When PbSi₃C₂Ge₂ [Cmm2] is calculated with SCAN (remark: doubtful: it includes the strain energy of another functional's geometry), the heat of formation is 0.45 eV per atom.

When GaAlB₂N₄ [Amm2] is calculated with LDA (remark: doubtful: it includes the strain energy of another functional's geometry), the heat of formation is -1.02 eV per atom.

When ScAlN₂ [P3̄m1] is calculated with PET-OMat-S (machine-learned potential), the heat of formation is -1.54 eV per atom.

We ran PBE on Au₂PdSn₃ [R3̄c] and found that its heat of formation is -0.24 eV per atom.

We ran LDA on sodium hexachlorostannate [P4/mnc] (remark: doubtful: it includes the strain energy of another functional's geometry) and found that its heat of formation is -1.63 eV per atom.

When YScInN₃ [I4mm] is calculated with revPBE, the heat of formation is -1.12 eV per atom.

We ran PBEsol on PbHg₂STe₂ [P3m1] and found that its heat of formation is -0.10 eV per atom.

When Ag₅FBr₄ [I4/mmm] is calculated with PBE+D3(BJ) (remark: doubtful: it includes the strain energy of another functional's geometry), the heat of formation is -0.47 eV per atom.

We ran LDA on InGaN₂ [P3m1] and found that its heat of formation is -0.43 eV per atom.

We ran AM05 on GaPt₇ [Fm3̄m] and found that its heat of formation is -0.23 eV per atom.

We ran PBE on HfZrVO₆ [P3m1] (remark: doubtful: it includes the strain energy of another functional's geometry) and found that its heat of formation is -2.87 eV per atom.

We ran PBE on Ga₆BSi₂ [P6̄2m] and found that its heat of formation is 0.34 eV per atom.

When InBiSeTe₂ [R3m] is calculated with rVV10, the heat of formation is -0.29 eV per atom.

We ran PET-MAD-S 1.6 (machine-learned potential) on TiSn₃S₈ [R3̄m] and found that its heat of formation is -0.75 eV per atom.

We ran PBE on PdO [P63mc] (remark: doubtful: a missing or small moment may come from starting with too little spin, or none) and found that its heat of formation is 0.05 eV per atom. Experimentally, PdO (P42/mmc) has a formation enthalpy of -26.9 kcal/mol (298 K).

We ran vdW-DF-C09 on TaNbC2 [P-6m2] (remark: doubtful: it includes the strain energy of another functional's geometry) and found that its heat of formation is -0.28 eV per atom.

We ran PBEsol on PdNi₃Ge₄ [Pm] and found that its heat of formation is -0.39 eV per atom.

We ran PBE on TaNb₂N₃ [I4/mmm] (remark: doubtful: it includes the strain energy of another functional's geometry) and found that its heat of formation is -1.13 eV per atom.

We ran PBE on Hf₂GeO₆ [P3̄m1] (remark: doubtful: it includes the strain energy of another functional's geometry) and found that its heat of formation is -2.58 eV per atom.

We ran PBE on Mg₂Zn₂S₃Se [P1] (P1 ordering, 50% unlike pairs) (remark: doubtful: it relaxed to a cell whose proportions differ from the given one's by over 8%) and found that its heat of formation is -1.07 eV per atom.

We ran PBE+U on AgCrOF₃ [P2₁] and found that its heat of formation is -2.08 eV per atom.

When CaSrHf2O6 [Pmm2] is calculated with PBE, the heat of formation is -3.26 eV per atom.

When indium monosulfide [R3m] is calculated with r2SCAN+D3(BJ), the heat of formation is -0.75 eV per atom. When InS (Pnnm) is measured, the formation enthalpy is -138.1 kJ/mol (298.15 K).

We ran TPSS on In₅Al₂As₅Sb₂ [R3m] (remark: doubtful: it includes the strain energy of another functional's geometry) and found that its heat of formation is -0.19 eV per atom.

When ZrGeSiO₆ [P2] is calculated with MACE-MPA-0 (machine-learned potential), the heat of formation is -2.62 eV per atom.

We ran PBE on Sc₂CrFeO₆ [R3] and found that its heat of formation is -2.56 eV per atom.

When antimony telluride [Immm] is calculated with SevenNet-l3i5 (machine-learned potential) (remark: doubtful: it includes the strain energy of another functional's geometry), the heat of formation is 0.00 eV per atom. As measured, Sb2Te3 (rhombohedral, R-3m) has a formation enthalpy of -56.5 kJ/mol (298 K).

We ran PBE on Ta2V2GeSi7 [Imm2] and found that its heat of formation is -0.34 eV per atom.

We ran SevenNet-0 (machine-learned potential) on Ca₃LaTa₃O₁₂ [R3m] and found that its heat of formation is -3.07 eV per atom.

When monoclinic Bi₂Pd (relaxed from P1̄) is calculated with LDA (remark: doubtful: it includes the strain energy of another functional's geometry), the heat of formation is -0.25 eV per atom.

We ran PBEsol on Mg₂Zn₃O₅ [R3m] and found that its heat of formation is -1.97 eV per atom.

We ran PET-OMat-S (machine-learned potential) on TaVN₂ [P4/mmm] and found that its heat of formation is -1.02 eV per atom.